formula & symmetry & case & functional & remark & result \\
\hline
ScSb & P63/mmc & neutral Sc-on-Sb antisite (site 2 of 2), 32-atom cell, Sb-rich & PET-OMAD-S (machine-learned potential) & - & formation energy 5.93 eV \\
InAl$_{5}$Zr$_{12}$N$_{6}$ & P$\bar{6}$2m & - & r²SCAN & - & mean atomic volume 16.6 Å³/atom \\
(100) NiCoIr$_{2}$ surface & I$\bar{4}$m2 & film 7.2 angstroms in thickness & HSE06 & doubtful & work function φ 4.90 eV \\
Ni$_{9}$GeSb$_{2}$ & P4/mmm & Pt at the Ni position (PtNi) (site 4 of 4), doped with 5.56% platinum & LDA & - & N(E) within ~0.4 eV of E$_{F}$ 0.686 states/eV per atom \\
InCs$_{2}$F$_{5}$ & P4/mmm & Sr at the Cs position (SrCs), 1/8 substitution & GGA-PBEsol & - & energy of substitution -0.25 eV \\
AgNi5Te8 & I-4m2 & neutral Ni vacancy (6-fold site), 28-atom cell, from the pure elements & LDA & - & formation energy 1.07 eV \\
(010) Al$_{2}$GaInN$_{4}$ surface & C2/m & film 7.5 angstroms in thickness & r2SCAN+D4 & - & specific surface energy 2.67 J/m2 \\
ZrPbSe$_{3}$ & Pnma & - & GGA-PBEsol & - & formation enthalpy -0.99 eV per atom \\